Simulation summary

At the PBE+D3 level, monoclinic Ga3Al2PSbAs3 (Cm) (remark: doubtful: it includes the strain energy of another functional's geometry) shows an alloy formation enthalpy from the Cm parent compounds Ga3Al2PAs4 and Ga3Al2PSb4 of 19.94 meV atom⁻¹.